r²SCAN + T-matrix and Boltzmann transport predicts that a vacancy on O's site in monoclinic ZrO2 (P21/c) (threefold O site, neutral, 1e20 defects/cm³, averaged over directions) (remark: this method missed its lab check; the change in the bonds probably reaches beyond the atoms calculated; the host's anharmonic force constants fit less well than usual; a lower structure may have been missed; this charge state may not be the stable one) has a κ_L reduction at room temperature of 11 % and an increase in thermal resistivity at room temperature of 11 m K/kW.
r²SCAN ΔSCF on r²SCAN+rVV10 geometries gives a surface Si atom (bonded to 3 Si, and to N of the adsorbate; 0.2 Å below the adsorbate-free surface's top heavy atom) beside reacted SiH2(NEt2)2 (split into C4H12NSi (on Si) and C4H10N (on Si)) on p(2×2) asymmetric-dimer reconstruction of clean Si(100) (surface coverage 0.42 nm⁻²) (remark: its lab check passed, but had no case like this; other products may be lower) a Si 2p3/2 binding energy (referenced to the vacuum level of the adsorbate-free surface, calibrated to one measured line) of 104.57 eV, a Si 2p3/2 binding energy shift relative to the substrate peak of 0.32 eV, a Si 2p3/2 XPS shift due to initial-state effects, measured from the substrate's own peak of 0.10 eV and a final-state term of ΔE_B(Si 2p3/2) relative to the substrate peak of 0.22 eV.
PBEsol molecular dynamics gives one impact of a neutral 75 eV Ar atom on fluorinated monoclinic HfO2(-111), with 18.3 F per nm² (incident along the normal, aimed at a point 0.1 Å from the highest atom, which is F, on a line that passes 0.08 Å from F 1.8 Å above the top and 0.69 Å from Hf at the top, slab at 0 K) (remark: not checked against measurements; one trajectory, not a mean) a kinetic energy of the reflected argon atom of 0.53 eV and an E_f/E_i of the scattered Ar of 0.7 %.
RPBE//r²SCAN+rVV10 predicts that the etch step (*N)2(*NH)Si(OH) + HF(g) + NH3(g) → (*N)2SiF(OH)···*NH2 + NH3(g) (HF adding across the Si-N back bond (to *NH), with NH3 as the proton's relay) on β-Si3N4(0001) with 6.0 OH and 6.0 NH per nm² (1.50 nm² cell) (remark: r2SCAN+rVV10 missed its lab check on barriers; a higher saddle may lie on the way; a lower path may exist; the saddle covers only a later part of the step; the saddle covers only part of the step; the surface is metastable, as it has a lower form) has a reverse barrier from an intermediate of 0.94 eV.
B3LYP-D4/C-PCM with 12 explicit outer waters gives the uncharged aqueous species [Pb(C2H4NO2)(OH)(H2O)] (seesaw, singlet, ligand bound by 1 amine N and 1 carboxyl O; ligand, in any protonation state: glycinate) a Pb–N(ligand amine) distance (mean) of 2.497 Å, an average bond distance between Pb and the carboxyl O of the ligand of 2.510 Å, an average Pb–OH bond length of 2.273 Å, an average Pb–O distance to the coordinated water molecules of 2.624 Å, a n_HB donated to outer-shell waters of 4 and a number of hydrogen bonds accepted from outer-sphere water molecules of 5.
DFT (r2SCAN) gives Na_i at the 30° Si-core Shockley partial in SiC (No. 216) (Burgers vector 1/6⟨112⟩, line along ⟨110⟩, glide plane (111), core structure: glide set, with its core atoms paired along the line, one defect per 12.3 Å of line) (remark: this method missed its lab check in Si) a dislocation binding energy for a Fermi level 0.49 eV above the valence band maximum, positive if attractive of 3.94 eV and a dislocation binding energy for a Fermi level 1.72 eV above the valence band maximum, positive if attractive of 3.94 eV.
DFT (r2SCAN) predicts that As on Ge's site next to N on O's site in rutile GeO2 (P42/mnm) (charge 0, Cs symmetry) has a N-As bond distance at the defect site of 1.784 Å and a total spin magnetic moment of 0 μB.
PBEsol ΔSCF on r²SCAN+rVV10 geometries predicts that a C atom (bonded to 3 H and C; one of 3 alike) of intact adsorbed AlEt3 on clean MgO(100) surface (surface coverage 0.71 nm⁻²) (remark: not checked against measurements) has a C 1s CLS (zero at C attached to 3 H and C in gas-phase AlEt3) of -1.40 eV.
PBE0-D3(BJ)/SMD//B3LYP-D4 with 12 explicit outer waters gives the aqueous equilibrium [Au(CH2N5)(H2O)] ⇌ [Au(CH2N5)(OH)]⁻ + H⁺ (ligand, in any protonation state: 5-aminotetrazolate) (remark: the same calculation in ωB97M-V/SMD missed its lab check; the method's mean absolute error on like measurements is 2.2 log units) an acidity constant pK_a at 25 °C of 6.3.
HSE06 ΔSCF on r²SCAN+rVV10 geometries predicts that a Co atom (bonded to 7 C, and to Ge of the surface) of intact adsorbed CoCp(CO)2 on p(2×2) asymmetric-dimer reconstruction of clean Ge(100) (surface coverage 0.78 nm⁻²) (remark: not checked against measurements; less sure, as electrons probably drifted into a level that the hole pulls down; less sure for a transition metal in a compound) has a ΔBE Co 2p3/2 (ref. Co bonded to 7 C in gaseous CpCo(CO)2) of -0.35 eV.
r²SCAN on HSE06 geometries gives the C_Al-Si_Al associate in alpha-Al2O3 (No. 167) (charge -1, spin 1/2, about C1 symmetry, nucleus: O with 1 C at 1.43 Å and 3 Al at 1.92 to 2.07 Å, 1.43 Å from the atom with the most spin) (remark: in a test radical the isotropic part was over 25% off the all-electron value) a ¹⁷O isotropic hyperfine coupling constant of -26.5 MHz and an A_dip(¹⁷O) (A∥ = A_iso + 2A_dip) of -11.1 MHz.
RPBE//rev-vdW-DF2 gives CH3OH(ad) → CH2OH(ad) + H(ad) on Cp/Ru(0001) (Cp precoverage 1.9 × 10¹⁴ cm⁻²) (A = 1.59 nm²) (remark: the clean surface's cell may differ in width) an E_TS(covered) − E_TS(clean), both relative to the gas phase of 0.33 eV.